DFT results

## cluster of 6 Zn atoms on α-cristobalite SiO2(101) terminated by 2.4 OSi(CH3)3 and 2.4 OH groups per square nanometer, lowest form found, unreacted with the surface
GGA-PBEsol results
remark: the same calculation in r2SCAN+rVV10 missed its lab check; an atom lies within the surface; may include a change of the surface itself; includes the cost of raising sunken adatoms to the surface
average adatom–adatom binding energy per atom of the cluster, isolated-adatom reference (positive = attractive): 0.36 eV
energy to remove one atom from the cluster as an isolated adatom: 0.39 eV